First-principles data

1. Si(100)-(2×1):F with one F per dimer atom, etch step (*Si)2(*SiF)SiF + NH3(g) → (*Si)2(*SiF)Si(NH2) + HF(g) (NH3 replacing F), periodic slab with a lateral area of 1.18 nm²: HSE06-D3(BJ)//r2SCAN+rVV10 with a ωB97M-V cluster correction (remark: r2SCAN+rVV10 missed its lab check on barriers) barrier height ΔE‡ above the adsorbed pre-reaction complex 0.63 eV, ETS (relative to separated reactants) 0.07 eV, ΔE‡_rev (from an intermediate) 0.39 eV, largest forward energy span between any two states of the reaction profile, including desorption 1.07 eV
2. CoCp(CO)2 adsorbed on hydroxylated rutile SnO2(110), with 4.7 terminal OH and 4.7 bridging OH per nm², 0.78 intact molecules per nm²: HSE06-D3//r2SCAN+rVV10 (remark: not checked against measurements; the gap nearly closes, so it's sensitive to the cell and method; depends on the slab's thickness) adsorption energy, defined as E(adsorbate/surface) − E(surface) − E(free adsorbate) -0.67 eV
3. surface reaction CNH2* → CNH* + H* on the Si-terminated IrSi(011) surface (axes b < a < c): harmonic transition-state theory on rev-vdW-DF2 (remark: this method missed its lab check on barriers) log10 of the forward rate constant in s⁻¹ at 200 °C 2.8, log10 of the forward rate constant in s⁻¹ at 300 °C 4.5, log10 of the forward rate constant in s⁻¹ at 400 °C 5.7, log10 of the backward rate constant in site⁻¹ s⁻¹ at 300 °C and unit coverages 2.8
4. elementary step AlH2* → AlH* + H* on the RuAl(100) surface: non-spin-polarized r2SCAN+rVV10//rev-vdW-DF2 (remark: the same calculation in rev-vdW-DF2 missed its lab check; these minima needn't be the lowest) forward energy barrier measured from the nearest reactant-side minimum along the reaction path 1.074 eV, ETS − E(local minimum just after the TS) 0.260 eV
5. 4-formula-unit SrTiO3 perovskite supercell with 1 Hf substituted for Ti, P1 film, (110) orientation, epitaxially clamped to SrRuO3: DFT-LDA (remark: not checked against measurements; for one orientation of the dopants) strain energy with respect to the stress-free structure 20.9 meV per formula unit, avg. in-plane stress (tensile +, compressive −) -3.9 GPa, biaxial strain (positive = tensile) -0.99 %
6. bare NiAl(110), F atom (bonded to Al and Ni of the surface; one of 2 alike) of reacted SF4 (split into S (on Al and Ni), 2 × F (on Al and Ni) and 2 × F (on Al)), coverage 1.08 per nm²: RPBE ΔSCF on r2SCAN+rVV10 geometries (remark: its lab check passed, but had no case like this; other products may be lower) BE(F 1s) relative to the Fermi edge with single-line experimental calibration 684.13 eV
7. gaseous Cl2O, name: dichlorine monoxide: r2SCAN-D4//ωB97X-D3(BJ) (remark: not checked against measurements) vertical ionization energy 10.51 eV, EA_v 1.32 eV, adiabatic electron affinity (AEA) with a strongly stretched anion geometry 2.86 eV, anion VDE (highly stretched anion) 3.88 eV
8. CH3NC* + O* -> CH2NC* + OH* on Cu (111): harmonic transition-state theory on rev-vdW-DF2 (remark: this method missed its lab check on barriers) log10 k_fwd (s⁻¹ per site, unit coverages) at 200 °C 7.3, log10 k_fwd (s⁻¹ per site, unit coverages) at 300 °C 8.1, log10 k_fwd (s⁻¹ per site, unit coverages) at 400 °C 8.7, log10 of the backward rate constant in site⁻¹ s⁻¹ at 300 °C and unit coverages 10.1
9. amorphous oxide of In and Ga in the atomic ratio 2:1, O atom (neighbours In at 2.10 Å (which has 5 O), In at 2.12 Å (3 O), In at 2.21 Å (5 O), In at 2.37 Å (5 O); 4.89 Å from the defect) at an O vacancy holding one H (charge 0; as H on metal; the missing O was bonded to 2 In and 1 Ga; nearest metals Ga at 1.9 Å, In at 2.2 Å, In at 2.3 Å, In at 3.4 Å and In at 3.5 Å): LAK on r2SCAN geometries (remark: a learned potential made the glass; this form is never the stable one in HSE06) site-projected s spin magnetisation (PAW sphere) 0.007 electrons, on-site p spin magnetisation within the PAW radius 0.076 electrons
10. α-quartz SiO2(0001) with 9.7 Q2 silanols (OH groups) per nm², etch step (*O)2Si(OH)2 + HF(g) → (*O)2SiF(OH) + H2O(g) (HF replacing OH), lateral cell area of 1.44 nm²: transition-state theory on HSE06-D3(BJ)//r2SCAN+rVV10 (remark: r2SCAN+rVV10 missed its lab check on barriers) log10(rate/s⁻¹) per free site, from the gas at 1 Torr and 25 °C -7.8, log10(rate/s⁻¹) per free site, from the gas at 1 Torr and 250 °C -3.5, log10(rate/s⁻¹) per free site, from the gas at 1 Torr and 600 °C -1.3, log10 of the kinetic constant in s⁻¹ for the adsorbed molecule passing over the barrier at 25 °C -6.3, log10 of the kinetic constant in s⁻¹ for the adsorbed molecule passing over the barrier at 250 °C 1.7, log10 of the kinetic constant in s⁻¹ for the adsorbed molecule passing over the barrier at 600 °C 5.9
11. ordered In0.75Al0.25As in No. 215, Ni(Al) center, chemically ordered alloy: DD-RSH-CAM (remark: this method missed its lab check) highest thermodynamically stable charge state 0.00 e, minimum stable charge state -1 e
12. InGaZnO4 (space group R3m) with 4% Sn substitution on the Ga sublattice (4.9×10²⁰ cm⁻³), crystalline, Ga and Zn in distinct layers, ordered neutral dopants, lattice constants fixed at pristine r2SCAN values, SOC neglected: LAK on r2SCAN geometries (remark: not checked against measurements) height of the Fermi level above the conduction band bottom in the undoped crystal with the same free-electron density and a uniform neutralising background 0.763 eV
13. Al/Co-terminated CoAl(110) with one outermost Al atom replaced by Pt: rev-vdW-DF2 Pt height above the topmost atoms of the clean surface -0.02 Å, shift of Pt from its lattice site 0.02 Å, d_min(Pt–Co) 2.50 Å, d_min(Pt–Al) 2.74 Å, QTAIM charge of Pt -1.01 e, largest host-lattice atomic displacement u_max 0.10 Å
14. a-HfO2 surface, no adsorbates, ligand transfer O* + CCl4 → O-CCl3* + Cl*, which hands Cl to a top Hf atom (originally bonded to 5 O), lateral cell area of 1.19 nm²: r2SCAN+rVV10 (remark: one patch of a glass that a learned potential made) ΔZPE of activation from the adsorbed state -0.02 eV, difference in zero-point vibrational energy between the transition state and the separated reactants 0.00 eV, ΔZPE_ads (before reaction) 0.02 eV, zero-point energy correction to the reaction energy, from separated reactants to product 0.04 eV
15. GaN(0001) with co-adsorbed H on surrounding sites, reaction NH3(g) + CH3* → NH2* + CH4(g) (exchange with a surface group; the molecule's H atom bonds to the surface group's C atom, and the rest of the molecule stays on the surface) at a surface In atom next to Ga, 75% H coverage of the top-layer atoms, H bonded to a neighbouring Ga, lateral cell area 1.05 nm²: ωB97M-V//r2SCAN+rVV10 (remark: not checked against measurements) ΔE‡ (from the adsorbed state) 1.66 eV, TS energy vs. separated reactants -0.27 eV, reverse reaction barrier relative to the adsorbed product state 0.94 eV
16. gas-phase reaction Al(CH3CH(CH3)O)(CH3)2 + Si(NH2)(OSiH3)3 → Al(NHSi(OSiH3)3)(CH3CH(CH3)O)(CH3) + CH4, second reactant: a molecular model of an amino group on oxide; surface modeled: silicon oxynitride: PBE0-D3(BJ)//ωB97X-D3(BJ) (remark: not checked against measurements) enthalpy of the singlet transition state relative to the separated reactants at 298 K -17.2 kJ/mol
17. InGaZnO4 (R3m) with Sn on 11.1% of the In sites (1.4×10²¹ cm⁻³), crystal with Ga and Zn in separate layers, periodic array of neutral dopants, at the undoped r2SCAN lattice, no spin-orbit coupling: r2SCAN meta-GGA (remark: not checked against measurements) ΔE_VBM (doped minus undoped, host cores aligned) 0.014 eV, VBM spectral weight 99 %, Sn share of the VB edge 0.0 %, dopant-induced CB edge shift (host-core reference) -0.129 eV, spectral weight retained by the conduction band edge 98 %, proportion of the CBM wavefunction residing on Sn 3.9 %
18. the aqueous oxidation of the Ge-Si bond of Ge(SiH3)F2-SiH3 (a cluster model of SiGe) by peracetic acid, 3 further explicit waters, etchant at 1 mol/L, multistep oxidation: PBE0-D3(BJ)/SMD//B3LYP-D4 (remark: this method missed its lab check; ωB97M-V's barriers for Ge and SiGe are far above those from measured etch rates) ΔG‡(25 °C, largest rise from reactants or any earlier minimum) 66.7 kJ/mol, base-10 logarithm of the per-bond Eyring rate in s⁻¹ at 25 °C and an etchant concentration of 1 mol L⁻¹ 1.1
19. gas-phase reaction SiMe3(OH) → SiMe2(OH) + Me: PBE0-D3(BJ) BDE_298 376.0 kJ/mol, reaction entropy ΔSr (298 K, 1 bar) 167 J/(mol K)
20. tungsten in No. 229, isolated 0.67 nm thick (110) slab, 3 atomic layers thick, top surface covered by an ordered chlorine overlayer at 7 atoms nm⁻²: PBEsol on rescaled r2SCAN geometries (remark: this method missed its lab check on elements' work functions) mean work function φ (upper and lower surfaces) 4.65 eV
21. gaseous NbF5(OH2)⁻, doublet, anion of: aquapentafluoroniobium: ωB97X-D3(BJ) largest fluorine–niobium–oxygen bond angle 165 degrees
22. reaction SiF(NH2)3(g) → SiF(NH2)2(g) + NH2(g): PBE0-D3(BJ)//ωB97X-D3(BJ) (remark: not checked against measurements) bond dissociation energy at 0 K 4.69 eV
23. clean Si0.5Ge0.5(001)-2×1, band of the antisymmetric As-H stretch of AsH2 bonded to Si (one mode per cell) at the reacting site after the step AsH3(g) → AsH2* + H* (at the two atoms of one dimer (bare Si and bare Si)), 2.5 nm² cell: r2SCAN+rVV10 (remark: not checked against measurements; this method's intensities are noisy on Si and Ge, and weak ones by twofold or more; the product may have lower forms) per-cell infrared absorption intensity for light polarized normal to the surface 4.3 km/mol
24. rhodium in No. 225, A-type step on the (111) surface, no reconstruction, monolayer-high, from the (335) vicinal surface with 8.5 Å wide terraces: RPBE on rescaled PBEsol geometries (remark: the same calculation in r2SCAN+rVV10 missed its lab check) formation energy per step-edge period 444 meV, E_step per unit length 163.4 meV/Å